DFT results

When an O atom (neighbours Ga at 1.88 Å (which has 4 O), Ga at 1.97 Å (5 O), In at 2.24 Å (5 O), In at 2.55 Å (6 O)) in amorphous InGaZnO4 quenched at 270 K/ps (non-defective cell, melt-quench realization 3) is calculated with r2SCAN ΔSCF (remark: not checked against measurements; a learned potential made the glass), the O 1s BE shift vs. mean O BE of the defect-free film is 0.20 eV.